Q: What does r2SCAN+rVV10 give for cesium tin iodide (Pnma)?
A: The ρ is 4.61 g cm⁻³, the E_hull (compound itself excluded from the hull) is 15 meV per atom and the cohesive energy of the solid is 2.78 eV atom⁻¹.

Q: What does r2SCAN meta-GGA give for ZrGa₃ (P6₃/mmc)?
A: The ρ is 7.32 g cm⁻³, the E_hull (compound itself excluded from the hull) is 134 meV per atom, the cohesive energy of the solid is 3.94 eV atom⁻¹ and the N(EF) is 0.44 per eV per atom.

Q: What does r2SCAN+U give for Lu₃InO₆ (R3)?
A: The ρ is 9.11 g cm⁻³ and the E_hull (compound itself excluded from the hull) is 51 meV per atom.

Q: What does r2SCAN+U give for CsRbFe2O4 (P21)?
A: The ρ is 4.60 g cm⁻³ and the E_hull (compound itself excluded from the hull) is -2 meV per atom.